PdPb3Bi2 (P4/nmm) | DFT-PBEsol | electron-phonon-coupling-weighted log-average phonon energy: 5.5 meV | London penetration depth λ_L in the clean limit: 43 nm | coherence length ξ of the defect-free superconductor: 158 nm | superconducting gap anisotropy on the Fermi surface: 29 % | λ⟨ω²⟩: 43 meV²
hexagonal SrHgZn4 (#187) | DFT (r2SCAN) | incompressibility: 61 GPa
trigonal Sc3Pt2AuSnSb2 (#156), (11-20) face | DFT (r2SCAN) | γ_surf: 1.37 J m⁻²
DyGa3 (R-3m) | DFT (r2SCAN) | Drude plasma frequency calculated with r2SCAN: 3.75 eV | electrical resistivity of a square nanowire 8 nm wide at 300 K (r2SCAN): 44.9 micro-ohm cm | phonon contribution to the resistivity at 77 K (Ziman formula, r2SCAN meta-GGA): 5.89 micro-ohm cm | Drude mean free time of electrons at 300 K from the r2SCAN functional: 10.8 fs | phonon-limited temperature coefficient of resistivity α (r2SCAN, 300 K): 0.352 % per K | ρ_max/ρ_min over crystal directions in r2SCAN: 1.70
monoclinic Be5O5H (#8) | DFT (r2SCAN) | net magnetization: 0.00 μB per atom
GaAs | hybrid DFT (HSE06) | E_form: -0.45 eV atom⁻¹; vs measured: formation enthalpy -74 kJ/mol (zincblende)
Ca3LaTaV2WO12 (P21) | r2SCAN+U | calculated min. direct gap: 0.65 eV | calculated E_g^SOC: 0.54 eV
tetragonal MnB (#141) | DFT (r2SCAN) | net magnetization: 1.09 μB per atom; vs measured: MnB (Pnma): saturation moment per atom 0.96 μB